Simulation summary

Compound; Space group; Case; Theory; Remark; Result
BaMg4In8; #12; neutral Mg vacancy defect, 26-atom host supercell, chemical potentials taken from the elemental phases; r2SCAN+SOC; doubtful: it includes the strain energy of another functional's geometry; formation enthalpy 0.50 eV
MgCd2SSe2(11-20) surface; #156; film thickness 3.9 Å; HISS+SOC; doubtful: it includes the strain energy of another functional's geometry; surface energy γ 0.30 J/m^2
Ga4N2PAs(010) surface; #8; film thickness 5.3 Å; HSE06 hybrid DFT; -; calculated lowest direct bandgap 1.858 eV
silver selenate (Ag2SeO4); #70; (001) surface, film thickness 6.3 Å; BLYP+D3(BJ); doubtful: it includes the strain energy of another functional's geometry; surface energy γ 0.67 J/m^2